First-principles data

## hydroxylated (101) face of α-cristobalite SiO2 with 4.9 OH nm⁻² present as single silanols, band of the rock of CH3 bonded to N (mixed with the antisymmetric deformation of CH3 bonded to N; the highest in wavenumber of 3 such; 2 modes per cell) at the reacting site after the step O-H* + HfCp(NMe2)3 → O-Hf(C5H5)(NMe2)2* + HNMe2, 1.6 nm² cell
rev-vdW-DF2 results
remark: such values missed their lab check in r2SCAN+rVV10; the product may have lower forms
intensity-weighted ⟨ν̃_harm⟩: 1238 cm-1

## amorphous HfO2 surface with 6.7 fluorine atoms per square nanometer, band of the Hf-F stretch of F bonded to two Hf (mixed with the skeletal bend at Hf bonded to four F and three O; 2 modes per cell), 1.2 nm² cell
PBEsol results
remark: such values missed their lab check in r2SCAN+rVV10; one small patch, and a learned potential made the glass; less sure, as it couples to atoms that were held
intensity-weighted ⟨ν̃_harm⟩: 461 cm-1

## 2×1-reconstructed (100) face of silicon with one hydrogen atom chemisorbed on every dimer atom, gain peak (mostly the bend of CH bonded to two C and Hf; the higher in wavenumber of 2 such) in the infrared difference spectrum (after less before, reacting groups only, field normal to the surface, 20 cm-1 line width) of the step Si-H* + HfCp(NMe2)3 → Si-Hf(C5H5)(NMe2)2* + HNMe2, 1.2 nm² cell
r2SCAN+rVV10 results
remark: the product may have lower forms
harmonic wavenumber: 1463 cm-1

## β-trisilicon tetranitride [#176], C–vacancy complex (C_N–V_N), charge +2, C1 but nearly Cs symmetry, local vibrational mode: the only one, mainly a stretch of Si-C
r2SCAN results
remark: the structure may be metastable in r2SCAN
harmonic wavenumber: 1211 cm-1
ω_harm (¹²C → ¹³C at the defect's C): 1178 cm-1
harmonic wavenumber for ²⁸Si → ³⁰Si substitution at a site 1.68 Å from the C atom of the defect: 1203 cm-1